unsupported (011) nanosheet comprising 8 cationic layers of m-ZrO<sub>2</sub> (P21/c), NH<sub>3</sub> coverage of 3 per 38 Å² on each side by r2SCAN on r2SCAN+rVV10 geometries (remark: not checked against measurements) → specific surface energy (mean of both faces, relative to the crystal and free NH3 at 0 K) 0.32 J m-2, E<sub>rel</sub> w.r.t. monoclinic P21/c bulk and NH<sub>3</sub>(g) at 0 K 95.4 meV per cation, ΔE<sub>ads</sub> per NH<sub>3</sub> vs. the bare slab (exothermic if negative) -1.000 eV
unsupported (101) nanosheet comprising 12 cationic layers of m-HfO<sub>2</sub> (P21/c), clean slab by PBEsol on r2SCAN+rVV10 geometries (remark: not checked against measurements) → specific surface energy (mean of both faces) 1.76 J m-2, E<sub>rel</sub> (reference: bulk monoclinic P21/c) 374.9 meV per cation, absolute vacuum-level difference between the two surfaces 0.01 eV